With r²SCAN, we obtain for CaPd9Sn2 (P4/mmm) a mean interband ε″ (800–2500 nm) of 44.
With r²SCAN, we obtain for Ac$_{2}$H$_{5}$ (I4$_{1}$/amd, No. 141) a mean interband ε″ (800–2500 nm) of 3.2.
Calculations on Nb$_{2}$PtTe$_{6}$ (C2/m, No. 12) with r2SCAN+rVV10 yield a mean interband ε″ (800–2500 nm) of 11.
With r²SCAN, we obtain for Th$_{2}$IrAs$_{2}$ (P6$_{3}$/mmc, No. 194) a mean interband ε″ (800–2500 nm) of 19.
With r²SCAN, we obtain for Hf$_{5}$Nb (P-62m, No. 189) a mean interband ε″ (800–2500 nm) of 34.
Calculations on Au7Sb (C2/m) with r²SCAN yield a mean interband ε″ (800–2500 nm) of 52.
With r²SCAN, we obtain for Y$_{2}$RuPt$_{3}$Si$_{4}$ (P-4m2, No. 115) a mean interband ε″ (800–2500 nm) of 28.